DFT results

Sr2Ca4Sb3F2 in I4/mmm by r²SCAN+rVV10 → Sr 4d PDOS at EF (states/eV/Sr atom) 0.87, Ca 3d PDOS at EF (states/eV/Ca atom) 0.62, Sb 5s PDOS at EF (states/eV/Sb atom) 0.002, Sb 5p PDOS at EF (states/eV/Sb atom) 0.045, F 2p PDOS at EF (states/eV/F atom) 0.028
HoDyGeCl2 in P3m1, no. 156 by r²SCAN+rVV10 → electron band mass 0.28 mₑ
NiAl14 in P42/mnm by r2SCAN → K0 96 GPa
Cu3FrSeS in P3m1, no. 156 by r²SCAN+rVV10 → me* in the ab plane 0.39 mₑ, c-axis electron effective mass 2.6 mₑ